Calculated properties

compound; symmetry; functional; r2SCAN (∂p/∂T)_V at 300 K [MPa/K]
epsilon-FeO(OH); -; r2SCAN+rVV10; 3.97
B2O3; #9; r2SCAN; 1.11
Cu2GaS2Br; #119; r2SCAN+rVV10; 2.17
VRuRhZn; P4/nmm; r2SCAN; 5.66